NH₃* decomposition to NH₂* and H* on the (111) face of iridium carrying 1.9 acetylacetonate groups per square nanometer, 1.61 nm² cell, acac: acetylacetonate
functional: rev-vdW-DF2
remark: this method missed its lab check on clean surfaces' barriers; any barrier to entering the layer is left out
transition-state energy relative to the gas-phase reactant: -0.06 eV

isolated neutral Ti–Hg diatomic system, lowest electronic state found, relative to the separate atoms
functional: scalar-relativistic r²SCAN
remark: not checked against measurements; r2SCAN's free Ti atom has a configuration that isn't the lowest in CCSD(T)
V(r = 1 Å): 170.3 eV
V(r = 1.1 Å): 110.5 eV
V(r = 1.2 Å): 72.89 eV
V(r = 1.3 Å): 48.89 eV
V(r = 1.4 Å): 33.34 eV
V(r = 1.5 Å): 22.69 eV